DFT results

detailed balance with unit sticking on r2SCAN+rVV10//rev-vdW-DF2 gives SiHF3 adsorbed on Rh(100) (remark: the same calculation in rev-vdW-DF2 missed its lab check on binding energies; some starts fell apart, so it may be short-lived) a log10 of the desorption rate constant in s⁻¹ (200 °C) of 12.0, a log10 of the desorption rate constant in s⁻¹ (300 °C) of 12.4 and a log10 of the desorption rate constant in s⁻¹ (400 °C) of 12.7.